First-principles data

crystal  symmetry  system  method  remark  result
single N adatom on unpassivated W-terminated WC(0001)  -  -  r²SCAN+rVV10  not checked against measurements  ΔE_ads from the free atom (negative = exothermic) -6.957 eV
Ti3SiC2  P6_3/mmc  substitutional Mg on the Si site  optB86b-vdW on r²SCAN geometries  not checked against measurements  defect formation energy of dissolved Mg, chemical potentials fixed by bulk Mg and bulk Si 1.51 eV
wurtzite ZnO  P6_3mc  complex formed by substitutional Mg on the Zn site and an interstitial Li atom, charge +1, Cs symmetry, local vibrational mode: the 4th highest of 5, in a phonon gap  DFT (r2SCAN)  -  fraction of the mode's kinetic energy localized on the defect's Mg atom 0.39; squared amplitude of the normalized mass-weighted eigenvector on a nearby Zn atom (larger value of 2 such atoms) 0.09; fraction of the mode's kinetic energy on one O atom 1.97 Å from the defect Mg atom 0.09; mode kinetic energy fraction on the smaller contributor of 2 nearby Zn atoms 0.06; proportion of the vibrational mode's kinetic energy carried by an O neighbour 1.96 Å away from the Mg of the defect (greater share of 2 such neighbours) 0.04; mode kinetic energy fraction on O at 1.96 Å from the defect Mg atom (lower value of 2 such neighbors) 0.03
surface reaction CH2CCHC_ads → CH2C_ads + CHC_ads on Ni2Al3(10-11), Al termination  -  -  rev-vdW-DF2  this method missed its lab check  Ea from the adsorbed reactant 1.65 eV
MgCp2 adsorbed on bare monoclinic HfO2(-111)  -  adsorbed without dissociation, 0.76/nm²  r²SCAN+rVV10  partly dissociated, with a bond stretched by over 18%  surface deformation energy 1.74 eV; distortion energy of the adsorbate, E_dist,ads 3.37 eV; interaction energy (E_int) of the distorted fragments, adsorbate and surface -7.67 eV; nonlocal correlation contribution to the adsorption energy (dispersion) -0.90 eV
O_i point defect near the interface of a-HfO2 on a-InGaZn4O7  -  depth of 4.0 Å in amorphous InGaZn4O7 from interface 2, 1 O neighbor(s) in charge state +2, 4 Zn neighbor(s) in charge state -2  hybrid DFT (HSE06)  one site in one model; this method missed its lab check  17O isotropic hyperfine interaction at the main spin-bearing atom, charge state +1 -57.6 MHz
a-In–Ga–Zn–O with cation ratio In:Ga:Zn = 10:1:1  -  O atom (bonded to 2 In and 2 Zn; 3.07 Å from the defect) at an O vacancy with one H 3.6 Å away (charge -1; as H on metal; the missing O was bonded to 3 In and 1 Zn; the metals nearest to the vacant site are In at 1.7 Å, In at 2.0 Å, In at 2.3 Å, In at 3.5 Å and In at 3.9 Å)  DFT (r2SCAN)  such values missed their lab check; a learned potential made the glass; it may ionize in a larger cell; metals trap two of the electrons, and in HSE06 such forms are almost never as stable as charge +1  ¹⁷O C_Q 1.09 MHz; η (EFG) 0.82
the gas-phase silylation Mo(N(CH3)2)4 + Si2H6 → Mo(N(CH3)2)3(SiH3) + SiH3N(CH3)2  -  -  ωB97X-D3(BJ) (ωB97X-V for some structures)  -  entropy of activation at 298 K and 1 bar relative to the separated reactants on the triplet path -191.5 J/(mol K); ZPE(TS) − ZPE(separated reactants) for the triplet channel 10.5 kJ mol⁻¹
wurtzite AlN  P63mc  C on N's site next to Mg on Al's site, charge 0, spin 1, about Cs symmetry, nucleus: N with 4 Al at 1.88 to 1.90 Å, 2.97 Å from the atom with the most spin, mean of 2 alike  hybrid DFT (HSE06)  the ground state is unsure  ¹⁴N HFC principal value Aii (lowest in magnitude) 1.51 MHz; principal component of A(¹⁴N) with the second-largest magnitude 1.56 MHz; largest-magnitude principal value of the ¹⁴N hyperfine tensor 7.03 MHz; core-polarization contribution to the ¹⁴N isotropic hyperfine coupling constant -1.67 MHz
O vacancy with added 2 H near the interface of La-doped HfO2/SiO2 on Si(001)  -  interface 2, first SiO2/HfO2 contact, 0.2 Å inside a-HfO2  HISS  one site in one model; shallow levels aren't counted; the passivant doesn't stay bonded at the defect; its depth differs with its charge  stable charge state at the Si VBM 4 e; q(EF = EC), Si 0.00 e
ZrO2(-111) (monoclinic, hydroxylated, bridging OH at 4.5 nm⁻²)  -  surface Zr atom (bonded to 6 O; 1.3 Å below the adsorbate-free surface's top heavy atom) beside the adsorbed product of the step O-H* + (O)2Zr(NMe2)2* → (O)3Zr(NMe2)* + HNMe2 (earlier: Zr(NMe2)4 binds at O-H and loses NMe2 as HNMe2, then the grafted group loses NMe2 as HNMe2 to another O-H), coverage = 0.75/nm2  r²SCAN on r²SCAN+rVV10 geometries  the product may have lower forms  Zr Bader charge (ground state) 2.65 e
single Pd adatom on bare rutile TiO2(110)  -  without surface reaction  DFT-PBEsol  the same calculation in r2SCAN+rVV10 missed its lab check; depends on the slab's thickness  −E_ads, relative to the free atom (positive for stable adsorption) 1.86 eV
β-Si3N4  P6_3/m  complex formed by substitutional O on the N site and a N-site vacancy, N sites: CN = 3 to Si, d_avg = 1.73 Å, and CN = 3 to Si, d_avg = 1.74 Å, M = 0 μB (q = +2), 1 μB (q = +1), metastable at q = +1  DFT (r2SCAN)  one charge is never the lowest (negative U); the pair isn't bound at some charges; such values missed their lab check  ΔE_rel at q = +2, initial geometry q = +1 0.89 eV; mean number of phonons emitted (Huang–Rhys factor) on relaxing in charge state +2 from the charge +1 geometry 18; effective vibrational energy ħΩ of the charge +2 state along the +2/+1 configuration coordinate 43 meV; ΔE_rel at q = +1, initial geometry q = +2 0.87 eV; mean number of phonons emitted (Huang–Rhys factor) on relaxing in charge state +1 from the charge +2 geometry 18; effective vibrational energy ħΩ of the charge +1 state along the +2/+1 configuration coordinate 41 meV
cubic BP  -  substitutional vanadium on the B site  r²SCAN with HSE06 band edges  a charge may not be stable; this method missed its lab check  highest stable charge state 1 e; lowest value of q among the stable charge states 0.00 e
LaSi2  I41/amd  interstitial Si  PBEsol + transition-state theory with r²SCAN vibrations  the same calculation in r2SCAN missed its lab check on diffusion in compounds; a lower path may exist  log10 of the defect diffusivity in the basal plane in cm²/s at 300 °C -6.7
clean InAs(110)  -  reaction H2S(g) → SH* + H* (dissociative adsorption; SH goes to the In atom and H to the As atom) at two bonded surface atoms (bare In and bare As), 1.57 nm² cell  RPBE//r²SCAN+rVV10  r2SCAN+rVV10 missed its lab check on barriers  transition-state energy relative to the adsorbed state 0.95 eV; transition-state energy relative to the separated reactants 0.70 eV; reverse barrier height Eb,rev 0.99 eV
Si2N2O  Cmc2_1  complex formed by substitutional Al on the Si site and substitutional B on the Si site, charge 0, spin 1, about C1 symmetry, nucleus: N with 1 B at 1.66 Å and 2 Si at 1.81 to 1.82 Å, 2.64 Å from the atom with the most spin  PBEsol on HSE06 geometries  -  ¹⁴N isotropic hyperfine coupling constant 8.62 MHz; dipolar hyperfine coupling T of ¹⁴N (A∥ = A_iso + 2T) 12.8 MHz; ¹⁴N quadrupole coupling constant e²qQ/h 1.70 MHz; local spin population from Voronoi analysis 0.549 electrons
luzonite Ga0.75Al0.25As  P-43m  substitutional K on the Ga site, atomically ordered alloy  hybrid DFT (HSE06)  a charge may not be stable  luminescence band width at 300 K for capture of an electron by the defect with charge -1 0.32 eV
an extra Re atom in amorphous Ta40W35Si25  -  relaxed from the largest voids, mean over sites  DFT (r2SCAN)  a learned potential made the glass  Bader effective charge of Re at the easiest hop's saddle, positive for electron loss -1.07 e; volume of the Bader basin of Re at the easiest hop's saddle 19.4 Å^3; magnetic moment on Re at the transition state for the lowest-energy-barrier hop 0 μ_B; nearest-neighbor distance of Re at the saddle point of the lowest-barrier hop 2.42 Å
the reaction cyclo[CCH2CH2CHCHCH2CH2CH]* → cyclo[CCCH2CH2CHCHCH2CH2]* + H* on Ir(100)  -  -  harmonic transition-state theory on r²SCAN+rVV10//rev-vdW-DF2  the same calculation in rev-vdW-DF2 missed its lab check on barriers  log₁₀ of the forward rate constant kf (s⁻¹) at 200 °C 13.0; log₁₀ of the forward rate constant kf (s⁻¹) at 300 °C 13.0; log₁₀ of the forward rate constant kf (s⁻¹) at 400 °C 13.1; 300 °C reverse rate constant per site at unit coverages, log10(k/s⁻¹) 4.5
cubic CdTe  -  substitutional Hf on the Cd site  r²SCAN+rVV10  the spin is unsure  number of unpaired electrons in the +2 charge state 0.0; number of unpaired electrons in the +1 charge state 1
zinc-blende InP  F-43m  N on P's site next to O on P's site, charge 0, spin 1/2, about Cs symmetry, nucleus: N with 4 In at 2.23 to 2.25 Å, part of the defect, 2.25 Å from the atom with the most spin  PBEsol on HSE06 geometries  -  ¹⁴N isotropic hyperfine coupling constant 39.4 MHz; dipolar hyperfine coupling T of ¹⁴N (A∥ = A_iso + 2T) 2.85 MHz; ¹⁴N quadrupole coupling constant e²qQ/h -0.26 MHz; local spin population from Voronoi analysis 0.082 electrons
a-In–Ga–Zn–O with cation ratio In:Ga:Zn = 5:1:6  -  Zn atom (bonded to 4 O; to 5 O without the defect; 2.79 Å from the defect) at an O vacancy (charge +2; the missing O was bonded to 1 In and 2 Zn; nearest metals In at 2.2 Å, Zn at 2.7 Å, Zn at 2.8 Å, Zn at 2.8 Å and Zn at 3.0 Å)  HSE06 on r²SCAN geometries  such values missed their lab check; a learned potential made the glass; includes a lasting rearrangement of the glass; the sign means little, as η is near 1  electric quadrupole interaction constant C_Q(⁶⁷Zn) -28.2 MHz
Ho-substituted m-phase HfO2 (P21/c) with a Ho cation fraction of 6.25% and a compensating O-vacancy fraction of 1.56%  -  0 GPa, Hf30Ho2O63 quasirandom supercell, single configuration  DFT-PBEsol  not checked against measurements  shortest cell edge in the pseudocubic setting 5.131 Å; intermediate edge length of the pseudocubic cell 5.184 Å; longest pseudocubic lattice parameter 5.296 Å